Calculated properties

Q: What does hybrid DFT (HSE06) give for ordered InSb0.5P0.5 (space group P-4m2, No. 115)?
A: The calculated VBM–CBM gap is 0.38 eV.

Task: estimate the hybrid DFT (HSE06) result for Li2PbGeSe4 (space group I-42m, No. 121).
Answer: calculated VBM–CBM gap 2.35 eV

Q: What does DFT-LDA give for KNa2Au3SbAs (space group R3m, No. 160)?
A: The formation energy per atom is -0.40 eV atom⁻¹.

Task: estimate the hybrid DFT (HSE06) result for BaCu2O3 (space group Cmmm) (remark: doubtful: differences from other cells or methods may come from unequal k-meshes, smearings or other settings).
Answer: frequency of the highest optical mode at Γ in the computed cell 608.6 cm⁻¹

Q: What does DFT (r2SCAN) give for CaAl2O4 (monocalcium aluminate) (space group P21/m, No. 11) (-2.4% [100] uniaxial strain) (remark: without LO-TO splitting)?
A: The maximum zone-center phonon frequency (no LO-TO splitting) is 747 cm⁻¹.

Q: What does vdW-DF-cx give for OsOI2 (space group Immm, No. 71)?
A: The formation energy per atom is -0.79 eV atom⁻¹.

Task: estimate the PET-OMAD-S (machine-learned potential) result for Cs2SnSb2 (space group Ibam).
Answer: formation energy per atom -0.40 eV atom⁻¹

Task: estimate the hybrid DFT (HSE06) result for NaCaLaF6 (space group P3, No. 143).
Answer: calculated VBM–CBM gap 9.65 eV